Computed values

Compound & Symmetry & Method & Remark & Result \\
\hline
ordered Sr0.5Ca1.5AuO2Cl & #6 & r²SCAN & doubtful & conduction-band effective mass 0.59 m₀ \\
Au2Pd3Ca & #166 & PBEsol & - & K0 133 GPa \\